r2SCAN run on WNi3 (space group R-3m) finished: electronic DOS in a window of about ±0.4 eV centered on the Fermi energy = 1.135 states/eV per atom, spin polarisation near the Fermi level = 50.95 %, highest zone-center phonon frequency of the computed cell = 247.8 cm^-1, highest spin magnetic moment among all atomic sites = 0.724 μ_B
OFR2 run on Pb3S2Se (space group Cmcm) (remark: doubtful: it includes the strain energy of another functional's geometry) finished: E_form = -0.52 eV/atom
r2SCAN run on InAl2N3 (space group Imm2), +0.5% equibiaxial strain in (010) finished: strain energy E_s = 0.635 meV/atom, avg. in-plane stress (+ = tension) = 1.927 GPa
PBEsol+DMFT run on RhPdAg4 (space group Pmmm) finished: maximum PM-phase persistent d-shell moment = 0.313 μ_B, largest unscreened (instantaneous) d-shell local moment = 1.202 μ_B, m*/m_band = 1.382
PBEsol run on La4Hg3Ga (space group R-3m) finished: lowest optical-branch frequency at the BZ center (negative for an imaginary mode) = 33.78 cm^-1
r2SCAN+D3(BJ)-ATM run on NaBiTi2O6 (space group Imm2), lattice fixed to that of NaBiHf2O6 finished: calculated E_g (direct) = 3.069 eV [expt.: unstrained Na0.5Bi0.5TiO3 (alloy, R3c): optical gap = 3.03 eV (ceramic, direct-gap Tauc plot, UV-visible Tauc plot)]
r2SCAN run on YRh2PtB (space group P4/mmm), lattice fixed to that of LaRh2PtB finished: electronic DOS in a window of about ±0.2 eV centered on the Fermi energy = 0.063 states/eV per atom
PBEsol run on SrInAgSe3 (space group Cmcm) finished: E_form = -0.85 eV/atom